First-principles data

Crystal & Symmetry & Functional & Remark & Enthalpy of formation [eV per atom] \\
\hline
TiMoCN & Pmm2 & DFT-PBEsol & - & -0.65 \\
MoVS3Se & P3m1 & r²SCAN+D3(BJ) & - & -1.01 \\
LaTi2Mn3 & P4/mmm & DFT-PBEsol & - & 0.07 \\
CsBeAs & P63/mmc & WC & - & -0.35 \\
YHfIr2 & P4/mmm & DFT-r2SCAN & - & -0.96 \\
BeZn3Te4 & P-4m2 & DFT (LDA) & doubtful: it includes the strain energy of another functional's geometry & -0.36 \\
Cu2ZrP2 & P-3m1 & PET-OMAD-S (machine-learned potential) & - & -0.73 \\
Mg5Hg2S6Se & Imm2 & PET-OMat-S (machine-learned potential) & - & -1.03 \\
Ga2CrN3 & C2/m & DFT-r2SCAN & - & -0.39 \\
RbBC & P63/mmc & PET-MAD-S 1.6 (machine-learned potential) & - & 0.31 \\
GaAlSe2 & P-6m2 & DFT (LDA) & - & -0.62 \\
aluminium niobate (AlNbO4) & F-43m & DFT-PBEsol & - & -2.79 \\
Cs2TeS2 & Cmc21 & DFT-r2SCAN & - & -1.03 \\
InGa6N4Sb3 & Cm & DFT-r2SCAN & - & -0.04 \\
In4AlAs2Sb3 & Imm2 & r²SCAN+rVV10+SOC & doubtful: it includes the strain energy of another functional's geometry & -0.26 \\
Pb2MgSnS4 & P2/m & DFT-HSE06 & - & -0.71 \\
La2IrCuC & P4/mmm & N12 & - & -0.31 \\
Zr4Cu3In & P4/mmm & DFT-PBEsol & - & -0.15 \\
NaLi3Be2Te3S & Cm & DFT-HSE06 & - & -0.90 \\
Hf4Al2Si3Ge & Cm & vdW-DF-cx & doubtful: it includes the strain energy of another functional's geometry & -0.63 \\
NbCo2Pt & Fm-3m & DFT-PBEsol & - & -0.17 \\
In2Ga2AlAs4P & Cm & DFT-PBEsol & - & -0.29 \\
Ti4Zn3 & P6/mmm & SevenNet-0 (machine-learned potential) & - & -0.20 \\
Au2SnSb & R3m & MS1 & doubtful: it includes the strain energy of another functional's geometry & -0.13 \\